Simulation summary

crystal, case, theory, remark, zero-point energy [eV]
gaseous Cr(C2H4)(CO)4⁺, "quartet, cation of: tetracarbonyl(ethylene)chromium", ωB97X-D3(BJ), a ground state's spin is unsure, 2.318
gaseous PCl2(NiPr2), name: dichloro(diisopropylamino)phosphine, ωB97X-D3(BJ), -, 5.476
gaseous Sn(dmae)2, name: bis(2-dimethylaminoethoxo)tin, ωB97X-D3(BJ), -, 7.938
gaseous S(NHMe)(NEtMe), name: (ethylmethylamido)(methylamido)sulfur, ωB97X-D3(BJ), -, 4.568